When the [1-10]-axis Σ11 (332) symmetric tilt CSL boundary with carbon solute atoms in body-centred cubic tungsten (interstitial impurity, 1.06 impurity atoms per nm²) is calculated with PBEsol + Landauer transport (remark: the same calculation in r2SCAN missed its lab check on pure metals' clean boundaries; the functionals differ widely on the added resistance; may not be converged), the excess specific resistance relative to the clean boundary is -0.030 fΩ m², the specific resistance is 1.51 fΩ m², the ⟨R⟩, average electron reflection probability is 58.3 % and the Landauer conductance per unit cross-sectional area is 0.3856 ×10¹⁵ S/m².